hexagonal BN, complex formed by substitutional C on the B site and substitutional Mg on the B site, at the measured lattice, charge -1, spin 1/2, about C1 symmetry, nucleus: Mg with 4 N at 1.88 to 2.23 Å, part of the defect, 2.75 Å from the atom with the most spin; DD-PBE0 on HSE06 geometries (remark: this charge is never the stable one); ²⁵Mg quadrupolar coupling constant C_Q: 9.06 MHz; N↑ − N↓ in the atom's Voronoi cell: 0.023 electrons
MgO (space group Fm-3m), Li on Mg's site next to N on O's site, charge 0, spin 1, about C2v symmetry, nucleus: Mg with 5 O at 2.00 to 2.09 Å and 1 N at 2.25 Å, 2.25 Å from the atom with the most spin; DD-PBE0 on HSE06 geometries; ²⁵Mg quadrupolar coupling constant C_Q: 4.64 MHz; N↑ − N↓ in the atom's Voronoi cell: 0.025 electrons